Calculated properties

η-AuSn4(001) surface (space group Ccce, orthorhombic), 12.9 Å film | GGA-PBEsol | surface energy 0.62 J/m²
CuPt-ordered In0.5Al0.5P (space group R3m, rhombohedral) | GGA-PBE | Voigt–Reuss–Hill shear modulus 38.05 GPa | Young's modulus E in the Hill approximation 96.63 GPa | single-crystal elastic constant C11 127.4 GPa | single-crystal elastic constant C12 44.58 GPa | single-crystal elastic constant C13 36.67 GPa | single-crystal elastic constant C33 138.6 GPa
La3YO6 (space group P3m1, trigonal), F at the O position (site 3 of 6), 1 in 18 | SevenNet-0 (machine-learned potential) | energy of substitution -0.23 eV
copper indium sulfide (space group P63/mmc, hexagonal), Ni at the Cu position, 1 in 8 | r2SCAN+rVV10 | total spin magnetic moment of the cell 1 μ_B | maximum spin magnetic moment on a single atom 0.839 μ_B
Fe2Pt3Ni3 (space group Pmm2, orthorhombic), neutral antisite Pt on the Fe sublattice (site 2 of 2), 32-atom cell, from the pure elements | GGA-PBEsol | formation energy 0.50 eV
NbWSi4(100) surface (space group Cmmm, orthorhombic), 6.9 Å film | GGA-PBEsol | DOS within ~0.2 eV of E_F 0.802 states/eV per atom
Ni2TlS2(101) surface (space group I4/mmm, tetragonal), 7.1 Å film | r²SCAN | surface energy 0.41 J/m²
NaLuO2(001) surface (space group I41/amd, tetragonal), 10.1 Å film | GGA-PBE | valence band maximum below the vacuum level 4.34 eV
ordered HfSSe0.5Te0.5 (space group Pm, monoclinic), ultrathin sheet, 2 layers | PBE+D3(BJ) | avg. NN distance r_NN 2.616 Å | thickness between the outermost atoms 9.482 Å | average layer spacing d_avg 6.176 Å
ordered Hg0.5Zn0.5Te(11-20) surface (space group R3m, rhombohedral), 8.9 Å film | PW91 | electron affinity (EA) 3.96 eV
ordered Ta0.25Nb0.75C (space group P-6m2, hexagonal), neutral B interstitial, 32-atom cell | GGA-PBE | DOS within ~0.4 eV of E_F 0.346 states/eV per atom
TaWS2Se2 (space group P-6m2) | r2SCAN+SOC | DOS within ~0.4 eV of E_F 0.349 states/eV per atom
α-cristobalite-like carbon dioxide(001) surface, 7.0 Å film | PBE+D4 | computed E_g 5.38 eV
ordered Si0.5Ge0.5 (space group Pmma, orthorhombic), neutral antisite Si on the Ge sublattice, 32-atom cell, Si-rich | PW91 (remark: doubtful: it includes the strain energy of another functional's geometry) | formation energy 0.00 eV
Ag2CuSn(100) surface (space group Pmn21, orthorhombic), 4.6 Å film | SevenNet-0 (machine-learned potential) | surface energy 0.62 J/m²
ordered Mg0.5Zn0.5O(11-20) surface (space group P3m1, trigonal), 9.8 Å film | HSE06@PBE | computed E_g 3.86 eV; vs measured: Mg0.5Zn0.5O (alloy): band gap = 4.5 eV (film)